With harmonic transition-state theory on RPBE//rev-vdW-DF2, we obtain for the reaction CH3CH2I* → C2H5* + I* on Ir(111) precovered with 1.9 (MeCp) per nm² (1.61 nm² cell) (remark: further bonds break past the saddle; the reactant is unbound in this method, so this means little) a log10 k_fwd (s⁻¹) at 200 °C of 7.5, a log10 k_fwd (s⁻¹) at 300 °C of 8.5 and a log10 k_fwd (s⁻¹) at 400 °C of 9.1.
Calculations on Al(C₂H₅)Br₂* → Al(C₂H₅)Br* + Br* over the clean Al-terminated D023-ZrAl₃(110) surface with harmonic transition-state theory on rev-vdW-DF2 (remark: this method missed its lab check on barriers) yield a log10 k_fwd (s⁻¹) at 200 °C of 12.2, a log10 k_fwd (s⁻¹) at 300 °C of 12.3, a log10 k_fwd (s⁻¹) at 400 °C of 12.3, a lg(k_rev/s⁻¹) at 300 °C, site-normalised, unit coverages of 11.0 and a log10 of the fraction of gas-phase collisions with the surface that lead to reaction at 300 °C of 0.0.
With harmonic transition-state theory on rev-vdW-DF2, we obtain for loss of one H atom from adsorbed CH₃CHO to the surface, forming CH₃CO* and H*, on Al-terminated NiAl(100) (remark: this method missed its lab check on barriers) a log10 k_fwd (s⁻¹) at 200 °C of 8.2, a log10 k_fwd (s⁻¹) at 300 °C of 9.1, a log10 k_fwd (s⁻¹) at 400 °C of 9.8, a lg(k_rev/s⁻¹) at 300 °C, site-normalised, unit coverages of 5.3 and a log10 of the fraction of gas-phase collisions with the surface that lead to reaction at 300 °C of 0.0.
Calculations on the reaction Al(dmap)Cl* → Al(dmap)* + Cl* on Al/Cu-terminated θ-CuAl2(101) (dmap: 1-dimethylamino-2-propoxide) with harmonic transition-state theory on optB88-vdW//rev-vdW-DF2 (remark: the same calculation in rev-vdW-DF2 missed its lab check on barriers) yield a log10 k_fwd (s⁻¹) at 200 °C of 6.9, a log10 k_fwd (s⁻¹) at 300 °C of 7.9, a log10 k_fwd (s⁻¹) at 400 °C of 8.6 and a lg(k_rev/s⁻¹) at 300 °C, site-normalised, unit coverages of 10.6.